At the r2SCAN meta-GGA level, LaFe₂SbO₆ (space group #36) shows a volume per atom of 12.3 Å³ per atom.

According to r²SCAN+rVV10, CaPbMgSnTe₄ (space group #47) has a magnetization M of 0.00 Bohr magnetons per atom.